Calculated properties

[AMSET without the carriers' screening of phonons (r2SCAN's bands fitted to HSE06's, with spin-orbit coupling)] NaCuSb2 in Pna2_1, No. 33, temperature: 900, bands: hse06, carriers: electrons, doping: 19: fraction of electron scattering due to polar phonons in the pure crystal at 900 K = 76 %, inverse electron lifetime due to polar phonons in the impurity-free crystal at 900 K = 34.3 per ps, thermoelectric power from AMSET for 10¹⁹ electrons/cm³ at 900 K = -403 uV/K
[AMSET without the carriers' screening of phonons (r2SCAN's bands fitted to HSE06's, with spin-orbit coupling)] lanthanum monophosphide in P6_3/mmc, No. 194: fraction of electron scattering due to polar phonons in the pure crystal at 900 K = 95 %, AMSET peak σS² along the most favourable axis divided by σS² along the least favourable axis at equal n-type doping and 900 K = 6.6, AMSET-calculated best-axis power factor (PF) at 900 K, maximized over electron concentration = 25.7 μW/(cm K²), electrical conductivity σ calculated with AMSET for 10¹⁹ cm⁻³ electron doping at 900 K = 205 S/cm, electron mobility at n = 10¹⁹ cm⁻³ and 900 K (AMSET) = 36 cm² V⁻¹ s⁻¹
[AMSET without the carriers' screening of phonons (r2SCAN's bands fitted to HSE06's, with spin-orbit coupling)] MgHg2S3 in Imm2, No. 44: fraction of electron scattering due to polar phonons in the pure crystal at 900 K = 96 %, AMSET peak σS² along the most favourable axis divided by σS² along the least favourable axis at equal n-type doping and 900 K = 1.1, AMSET-calculated best-axis power factor (PF) at 900 K, maximized over electron concentration = 3.5 μW/(cm K²), electrical conductivity σ calculated with AMSET for 10¹⁹ cm⁻³ electron doping at 900 K = 55 S/cm, electron mobility at n = 10¹⁹ cm⁻³ and 900 K (AMSET) = 34 cm² V⁻¹ s⁻¹